* bixbyite diindium trioxide, silicon–magnesium defect pair (Si_In–Mg_In), charge +1, spin 1/2, on the In site with 6 O at a mean 2.18 Å and the In site with 6 O at a mean 2.19 Å, about C1 symmetry, nucleus: Mg with 5 O at 2.06 to 2.15 Å, part of the defect, 2.13 Å from the atom with the most spin: DFT-HSE06 (remark: a lower, rearranged state exists; the isotropic part lacks core polarization) smallest-magnitude principal value of the ²⁵Mg hyperfine tensor 1.80 MHz, principal value of A(²⁵Mg) with the second-largest magnitude 2.60 MHz, ²⁵Mg HFC principal component Aii (largest in magnitude) 2.62 MHz
* hafnium zirconate [Pc], tungsten–magnesium defect pair (W_Hf–Mg_Hf), polar orthorhombic phase, Hf and Zr in alternate (001) planes, charge -1, spin 1/2, about C1 symmetry, nucleus: Mg with 6 O at 2.07 to 2.26 Å, part of the defect, 3.64 Å from the atom with the most spin: DFT-HSE06 (remark: the isotropic part lacks core polarization) smallest-magnitude principal value of the ²⁵Mg hyperfine tensor 0.10 MHz, principal value of A(²⁵Mg) with the second-largest magnitude 0.10 MHz, ²⁵Mg HFC principal component Aii (largest in magnitude) -0.19 MHz